First-principles data

hexagonal Mg3Sc3Rh2 intermetallic (No. 189); DFT (r2SCAN); density of states within about 0.4 eV of the Fermi level: 0.684 states/eV per atom
monoclinic ordered Ga0.25Al0.75P0.5Sb0.5 (No. 8); DFT-PBEsol; mean electron effective mass: 0.21 m_e
orthorhombic TiNb5Rh4Cu4Al2 (No. 42); DFT (LDA); density of states within about 0.4 eV of the Fermi level: 0.739 states/eV per atom
SrAg2GaSi (I4mm), (100) surface, 8.9 Å film; hybrid DFT (HSE06) (remark: doubtful: it includes the strain energy of another functional's geometry); surface energy: 0.9 J/m2
orthorhombic Co2ZnSi (cobalt zinc silicide) (No. 65); DFT (LDA); volume: 11 Å³/atom
MnNi3 (P63/mmc), Co substituting for Mn, 1 in 6; DFT-PBEsol; substitution energy: 0.1 eV
cubic ordered LuSe0.25S0.75 (No. 221); PET-MAD-S 1.6 (machine-learned potential); formation energy: -2.1 eV/atom
orthorhombic LiInS2 (lithium indium sulfide) (No. 33), (100)-oriented surface, 13.8 Å thick layer; DFT (r2SCAN); surface energy: 0.6 J/m2
KAs2 (C2/m), Sr substituting for K, 1 in 12; PET-MAD-S 1.6 (machine-learned potential); substitution energy: -0.5 eV
rhombohedral Ti2InN (titanium indium nitride) (No. 160), (11-20)-oriented surface, 9.1 Å thick layer; r2SCAN+SOC; work function: 3.5 eV
orthorhombic K2Ag2GeSe4 (No. 70); DFT-PBEsol; volume: 27 Å³/atom
tetragonal AuCuIn4 intermetallic (No. 123), (101)-oriented surface, 7.4 Å thick layer; WC; work function: 3.9 eV
YScAgCu (P4mm), (110) surface, 7.2 Å film; vdW-DF-cx (remark: doubtful: it includes the strain energy of another functional's geometry); surface energy: 1.5 J/m2
trigonal LuPdSn intermetallic (No. 157), point defect Hf_{Lu}, 1 in every 9 substituted; hybrid DFT (HSE06); substitution energy: 0.9 eV
tetragonal Sc2SbTe (110) (No. 123), 11.6 Å thick layer; hybrid DFT (HSE06); density of states within about 0.2 eV of the Fermi level: 0.443 states/eV per atom
trigonal SrMoF6 (strontium molybdenum fluoride) (No. 149), point defect F_{i}⁰, supercell size: 24 atoms, reference: pure elements; DFT-PBEsol; formation energy: -3.0 eV
WGe2 (Pnma), (100) surface, 12.7 Å film; DFT (r2SCAN); mean distance to the nearest neighbour: 2.586 Å; distance between the film's outermost nuclei: 11.70 Å; shortest distance between two atoms: 2.530 Å
tetragonal Ge3N4 (No. 141); RS-DDH; computed widest gap near the Fermi level: 3.582 eV; computed gap between filled and empty levels: 3.582 eV
monoclinic Nb6Mo intermetallic (No. 12), (100)-oriented surface, 5.1 Å thick layer; hybrid DFT (HSE06); work function: 4.0 eV
MgIrZn2 (I-4m2), (100) surface, 3.8 Å film; DFT (LDA) (remark: doubtful); density of states within about 0.2 eV of the Fermi level: 0.423 states/eV per atom
YF3 (Pm-3m); DFT-PBEsol; lattice constant a: 4.331 Å; density: 2.983 g/cm³; mean distance to the nearest neighbour: 2.165 Å; mean distance from Y to its 6 nearest neighbours: 2.165 Å; vs expt.: YF3 (orthorhombic YF3 type, Pnma): density = 5.069 g/cm³ (X-ray density, X-ray diffraction)
tetragonal ZrSnSiGeO8 (No. 119); DFT (r2SCAN); elastic constant C44: 91.47 GPa; energy of mixing from Sn2SiGeO8 and Zr2SiGeO8 in the I-4m2 structure: 0.886 meV/atom; Poisson's ratio (Hill average): 0.305; longitudinal speed of sound in a polycrystal: 7.867 km/s; transverse speed of sound in a polycrystal: 4.167 km/s; elastic Debye temperature: 618.5 K
orthorhombic Pt5PdZn2 intermetallic (No. 55); DFT (r2SCAN); lattice constant a: 5.490 Å; lattice constant b: 11.00 Å; lattice constant c: 3.902 Å
hexagonal CoGa2Al6 intermetallic (No. 189), (10-10)-oriented surface, 11.8 Å thick layer; OFR2 (remark: doubtful: it includes the strain energy of another functional's geometry); surface energy: 1.0 J/m2